Simulation summary

compound & space group & system & functional & remark & result \\
\hline
TaWSe$_2$Te$_2$ & P3m1 & - & rVV10 & - & DOS within ~0.2 eV of E$_F$ 0.536 states/eV per atom \\
BeInAlTeSe$_3$ & P1 & at 6 GPa & r²SCAN & - & first-shell Se bond distance (max.) 2.562 Å; volumetric change -10.42 % \\
W3MoSe8 & P-6m2 & -2.4% biaxial strain in the (0001) plane & r2SCAN+rVV10 & without LO-TO splitting & highest Γ-point phonon frequency 361 cm-1 \\
Ga$_7$N$_3$SbAs$_3$ & R3 & - & HSE & - & volume per atom 17.6 Å³/atom \\
Ti$_2$TaCu & P4/mmm & - & HSE & - & DOS within ~0.2 eV of E$_F$ 0.885 states/eV per atom; mean carrier speed at the Fermi energy 4.127 10⁵ m/s \\
W$_3$RuN$_4$ & P3m1 & - & HSE & doubtful: it includes the strain energy of another functional's geometry & formation energy per atom 0.17 eV per atom \\
InBNP & Pmc2$_1$ & - & r²SCAN & - & formation energy per atom -0.18 eV per atom \\
HfFe$_4$Pd & F-43m & +6.75% shear strain between [110] and [001] & PBEsol+DMFT & - & max. long-lived d moment (PM state) 1.625 μB; largest instantaneous d-shell moment m$_{inst}$ 2.285 μB; mass enhancement m*/m 3.535 \\
Pd$_7$In & Fm-3m & - & DFT-LDA & - & volume per atom 14.7 Å³/atom \\
InAl$_2$P$_2$Sb & Cm & - & r²SCAN & - & calculated density 3.916 g/cm3; average distance from each atom to its closest neighbor 2.465 Å; cell parameter a 18.04 Å; unit-cell edge length b 4.122 Å; c-axis length 8.282 Å; lattice angle β of the conventional cell 103.9 degrees \\
AgCd$_2$GaSe$_2$S$_2$ & Fmm2 & - & r²SCAN & - & mean Se–neighbor distance (4 nearest neighbors) 2.589 Å \\
InAl$_3$PSb$_3$ & R3m & - & rev-vdW-DF2 & - & volume per atom 29.0 Å³/atom \\
La$_2$YTl$_3$Se$_6$ & C2/m & - & GGA-PBEsol & - & bulk modulus B$_0$ 42 GPa \\
Ca3NSb & P63/mmc & - & PET-MAD-S 1.6 (machine-learned potential) & - & elastic stiffness coefficient c$_{44}$ 13.56 GPa; Voigt-Reuss-Hill Poisson ratio ν$_{VRH}$ 0.239 \\
Y$_2$ScInN$_4$ & Cmmm & -3% uniaxial strain along [010], other dimensions held & optB88-vdW & - & strain energy 12.36 meV/atom; stress along the uniaxial loading direction (positive for tension) -10.24 GPa \\
Hf$_2$NbAlC$_4$ & Pmmm & - & SevenNet-l3i5 (machine-learned potential) & - & polycrystalline shear modulus in the Voigt-Reuss-Hill approximation 143.2 GPa; Hill-averaged Young's modulus 355.5 GPa; Voigt-Reuss-Hill Poisson ratio ν$_{VRH}$ 0.242; longitudinal acoustic velocity (polycrystalline average) 6.732 km/s; aggregate shear-wave velocity V$_S$ 3.928 km/s; Debye temperature from elastic constants 570.7 K \\
ZrSnO4 & I41md & - & evGW0@r2SCAN & - & calculated minimum direct band gap 4.351 eV \\
ScPtCoIn & F-43m & - & rev-vdW-DF2+SOC & - & magnetic moment 0.27 μB per atom \\
Zn2Ga3AlO8 & R-3m & +1.5% biaxial strain in the (0001) plane & r2SCAN+D4 & - & orientationally averaged electronic relative permittivity ε$_r$,∞ 3.731; direction-averaged n(0) 1.931; birefringence Δn (n$_e$ − n$_o$) -0.037 \\
NbRuIrCo & Pmmm & +1.6% biaxial strain in the (001) plane, other dimensions held & PBEsol+SOC & - & DOS within ~0.2 eV of E$_F$ 0.894 states/eV per atom; mean carrier speed at the Fermi energy 3.829 10⁵ m/s \\
magnesium metaphosphate & C2/m & - & HSE & - & softest optical mode frequency at q = 0 (negative if unstable) -312.5 cm-1 \\
Hf$_2$TiCN$_2$ & Imm2 & - & HSE & doubtful: it includes the strain energy of another functional's geometry & formation energy per atom -1.56 eV per atom \\
CdMgZnSSe2 & Cc & +1.5% uniaxial strain along [010] & LDA+U & - & calculated minimum direct band gap 1.442 eV \\
VCr & Pm-3m & - & r²SCAN & - & bulk modulus B$_0$ 240 GPa \\
Ta$_2$CdC & P6$_3$/mmc & - & PET-MAD-S 1.6 (machine-learned potential) & - & bulk modulus B$_0$ 177 GPa \\
WRu3Al2 & P4/mmm & -1% biaxial strain in the (100) plane & HSE & - & softest optical mode frequency at q = 0 (negative if unstable) 112.3 cm-1 \\
CsRb$_2$InI$_6$ & R3 & - & rev-vdW-DF2 & - & volume per atom 51.0 Å³/atom \\
aluminum monosulfide & Fmm2 & - & DFT-LDA & - & softest optical mode frequency at q = 0 (negative if unstable) 80.47 cm-1 \\
Y3LiAl3Ge2 & P-62m & - & GGA-PBEsol & without LO-TO splitting & highest Γ-point phonon frequency 436 cm-1 \\
titanium(IV) phosphide & Pnma & - & optB88-vdW & - & calculated electronic band gap 0.00 eV \\
LaYAuGe & Amm2 & - & PET-MAD-S 1.6 (machine-learned potential) & without LO-TO splitting & highest Γ-point phonon frequency 154 cm-1 \\
SnSi$_3$ & Cm & +3% biaxial strain in the (001) plane, other dimensions held & DFT-LDA & - & calculated electronic band gap 0.32 eV \\